formula, symmetry, functional, cell length a [angstrom], theoretical density [g cm⁻³], mean nearest-neighbour (NN) spacing [angstrom]
LaYInZn, "F-43m, No. 216", DFT-r2SCAN, 7.560, 6.272, 3.274